Calculated properties

formula, symmetry, case, functional, remark, substitution energy [eV]
Ca3Ir4Sn4, I-42m, "Cd substituting for Sn, 1 in 12", rev-vdW-DF2, doubtful: it includes the strain energy of another functional's geometry, 0.98
Ti2NbAl9, #12, "Ga incorporated on the Al sublattice (Ga_Al) (site 2 of 5), 1 in 27", rev-vdW-DF2, doubtful: it includes the strain energy of another functional's geometry, 0.08